{"formula": "AlSb (aluminum antimonide)", "xc": "GGA-PBEsol", "bulk modulus [GPa]": 54, "observed": "bulk modulus 58.17 GPa"}
{"formula": "ZrWN", "sg": "P4/nmm", "xc": "PET-MAD-S 1.6 (machine-learned potential)", "bulk modulus [GPa]": 178}